r2SCAN+rVV10 predicts that C$_6$H$_{14}$F$_4$N$_2$O$_2$Zr (space group P-1) has an electron occupation of the 2p subshell per carbon atom of 2.8, an occupied C 2p band center relative to the valence band maximum of -4.69 eV, an electron occupation of the 2p subshell per oxygen atom of 4.7, an occupied O 2p band center relative to the valence band maximum of -3.24 eV, an electron occupation of the 2p subshell per fluorine atom of 5.6 and an occupied F 2p band center relative to the valence band maximum of -2.90 eV.
r2SCAN gives Al$_2$Co$_{15}$Ce$_2$ (space group R-3m) an electron occupation of the 5d subshell per cerium atom of 2.8, a DOS-weighted average of E − E$_F$ over occupied Ce 5d states of -2.78 eV, an electron occupation of the 4f subshell per cerium atom of 1.1, a DOS-weighted average of E − E$_F$ over occupied Ce 4f states of -0.86 eV, an electron occupation of the 3d subshell per cobalt atom of 7.8 and a DOS-weighted average of E − E$_F$ over occupied Co 3d states of -2.65 eV.
r2SCAN predicts that RhScSb (space group Pnma) has an electron occupation of the 3d subshell per scandium atom of 1.8, a DOS-weighted average of E − E$_F$ over occupied Sc 3d states of -2.17 eV, an electron occupation of the 4d subshell per rhodium atom of 8.5, a DOS-weighted average of E − E$_F$ over occupied Rh 4d states of -2.69 eV, an electron occupation of the 5s subshell per antimony atom of 1.5 and a DOS-weighted average of E − E$_F$ over occupied Sb 5s states of -10.50 eV.
r2SCAN predicts that W$_2$Ti$_3$O$_{12}$ (space group Pbcn) has an electron occupation of the 3d subshell per titanium atom of 2.0, an occupied Ti 3d band center relative to the valence band maximum of -2.72 eV, an electron occupation of the 5d subshell per tungsten atom of 2.9, an occupied W 5d band center relative to the valence band maximum of -4.22 eV, an electron occupation of the 2p subshell per oxygen atom of 4.8 and an occupied O 2p band center relative to the valence band maximum of -2.21 eV.
r2SCAN+rVV10 gives C18H20N6O6 (space group P-1) an electron occupation of the 2p subshell per nitrogen atom of 3.0 and an occupied N 2p band center relative to the valence band maximum of -6.47 eV.
r2SCAN gives GaPd$_6$Sb (space group P4/mmm) an electron occupation of the 5s subshell per antimony atom of 1.6, a DOS-weighted average of E − E$_F$ over occupied Sb 5s states of -9.75 eV, an electron occupation of the 5p subshell per antimony atom of 3.0 and a DOS-weighted average of E − E$_F$ over occupied Sb 5p states of -4.91 eV.
r2SCAN+rVV10 gives Bi$_2$Ag$_3$Ba (space group C2/m) an electron occupation of the 5p subshell per barium atom of 6.0, a DOS-weighted average of E − E$_F$ over occupied Ba 5p states of -14.07 eV, an electron occupation of the 4d subshell per silver atom of 9.9, a DOS-weighted average of E − E$_F$ over occupied Ag 4d states of -4.79 eV, an electron occupation of the 6s subshell per bismuth atom of 1.8 and a DOS-weighted average of E − E$_F$ over occupied Bi 6s states of -11.07 eV.
r2SCAN gives GdSeF (space group P4/nmm) an electron occupation of the 5d subshell per gadolinium atom of 1.4, an occupied Gd 5d band center relative to the valence band maximum of -3.37 eV, an electron occupation of the 4f subshell per gadolinium atom of 7.1, an occupied Gd 4f band center relative to the valence band maximum of -4.86 eV, an electron occupation of the 4p subshell per selenium atom of 4.6 and an occupied Se 4p band center relative to the valence band maximum of -1.89 eV.
r2SCAN gives SrIrTeO6 (space group P312) an electron occupation of the 5d subshell per iridium atom of 6.6, an occupied Ir 5d band center relative to the valence band maximum of -3.37 eV, an electron occupation of the 5s subshell per tellurium atom of 0.8, an occupied Te 5s band center relative to the valence band maximum of -10.53 eV, an electron occupation of the 5p subshell per tellurium atom of 1.3 and an occupied Te 5p band center relative to the valence band maximum of -6.82 eV.
r2SCAN gives MoW$_2$Nb$_6$ (space group C2/m) an electron occupation of the 4d subshell per niobium atom of 4.2, a DOS-weighted average of E − E$_F$ over occupied Nb 4d states of -1.84 eV, an electron occupation of the 5d subshell per tungsten atom of 4.9, a DOS-weighted average of E − E$_F$ over occupied W 5d states of -2.05 eV, an electron occupation of the 4d subshell per molybdenum atom of 5.2 and a DOS-weighted average of E − E$_F$ over occupied Mo 4d states of -2.13 eV.
r2SCAN predicts that Ba2MgGa4Ge3 (space group P-4m2) has an electron occupation of the 4s subshell per germanium atom of 1.4, a DOS-weighted average of E − E$_F$ over occupied Ge 4s states of -8.70 eV, an electron occupation of the 4p subshell per germanium atom of 3.0 and a DOS-weighted average of E − E$_F$ over occupied Ge 4p states of -3.43 eV.
r2SCAN gives ZnRhFeV (space group F-43m) an electron occupation of the 3d subshell per vanadium atom of 3.9, a DOS-weighted average of E − E$_F$ over occupied V 3d states of -2.08 eV, an electron occupation of the 3d subshell per iron atom of 6.9, a DOS-weighted average of E − E$_F$ over occupied Fe 3d states of -2.16 eV, an electron occupation of the 4d subshell per rhodium atom of 8.4 and a DOS-weighted average of E − E$_F$ over occupied Rh 4d states of -3.20 eV.